Within r²SCAN+rVV10, NbSe₆TaTe₂Zr₂ (space group P3m1, no. 156) is found to have an energy of formation of -1.1 eV/atom.